At the r²SCAN level, NbRhSn (F-43m) shows a VRH Poisson's ratio of 0.318, a speed of sound (longitudinal, polycrystalline) of 5.449 km/s, a transverse acoustic velocity vT in polycrystalline form of 2.814 km/s and a Debye temperature from elastic constants of 348.1 K.